Calculated properties

Au2HgSiS2Se2 (space group C2) by r²SCAN → m_e* 0.55 m0
SnSi5P6 (space group Cm, no. 8) by r²SCAN (remark: doubtful) → m_e* 0.29 m0
NaRhSe2 (space group R-3m) by mBJ → m_e* 0.42 m0
Sc2BiLaO6 (space group R3, no. 146) by r²SCAN → m_e* 0.68 m0
BaHN (space group I4mm, no. 107) by r²SCAN → m_e* 0.46 m0
MgSnPb2Se4 (space group Pm, no. 6) by WC → m_e* 0.44 m0
La2Sr3O5Te (space group P4/mmm, no. 123) by r²SCAN → m_e* 0.38 m0
lithium triniobate (space group C2/c, no. 15) by r²SCAN → m_e* 1.53 m0
Cu6AsN (space group Fm-3m, no. 225) by r²SCAN → m_e* 0.27 m0
SbAlF6 (space group R-3, no. 148) by SCAN+rVV10 → m_e* 0.99 m0
Bi2Ru3Ti2 (space group R3m, no. 160) by r²SCAN+SOC → m_e* 0.82 m0
PbGe2S2Se (space group Cmc21, no. 36) by GGA-PBEsol → m_e* 0.18 m0